Simulation summary

C18H28FeN14O2Se2 [P-1] by r²SCAN+rVV10 → 3d-projected electron count per Fe site in the occupied bands 6.6, mean energy of the filled iron 3d states measured from the valence band edge -0.97 eV, 2p-projected electron count per C site in the occupied bands 2.5, mean energy of the filled carbon 2p states measured from the valence band edge -6.43 eV, 2p-projected electron count per O site in the occupied bands 5.0, mean energy of the filled oxygen 2p states measured from the valence band edge -5.11 eV
Cs2VW3O12 [R-3m] by r²SCAN+U → 5p-projected electron count per Cs site in the occupied bands 6.0, mean energy of the filled cesium 5p states measured from the valence band edge -7.94 eV, 3d-projected electron count per V site in the occupied bands 2.9, mean energy of the filled vanadium 3d states measured from the valence band edge -3.82 eV, 5d-projected electron count per W site in the occupied bands 3.0, mean energy of the filled tungsten 5d states measured from the valence band edge -5.86 eV